| Formula | Space group | Functional | ω_p [eV] | Fermi velocity v_F (rms) [×10⁵ m/s] | Bulk resistivity × electron mean free path [×10⁻¹⁶ Ω m²] | Lowest plasma frequency ω_p [eV] | Maximum plasma energy ħω_p [eV] | ρλ along the most favorable axis [×10⁻¹⁶ Ω m²] |
|---|---|---|---|---|---|---|---|---|
| LaFe4Zn8 | I4/mmm | r2SCAN | 2.58 | 2.75 | 22.4 | 2.37 | 2.68 | 21.4 |